r²SCAN+U shifted to the HSE06 gap gives Ni3TiSn2(PO4)6 (space group R3) a direct absorption edge (α = 1 μm⁻¹) of 3.86 eV, a calculated onset–gap separation (E_onset − E_gap) of 0.33 eV, a direct absorption edge (α = 10 μm⁻¹) of 4.35 eV, a direct optical absorption coefficient α at λ = 589 nm of 0.00 per μm and an ideal solar cell efficiency for a 0.5 μm thick absorber with direct absorption only of 0.4 %.